DFT results

Crystal & Symmetry & Case & Method & Remark & γ_surf [J/m²] \\
\hline
ordered Hf2IrPdSnSb0.5As0.5 & Pm & (210) surface & r²SCAN & - & 1.27 \\
Y6Pt7Ag & R-3 & (3-1-21) surface & r²SCAN & perhaps lowered by a distortion & 1.30 \\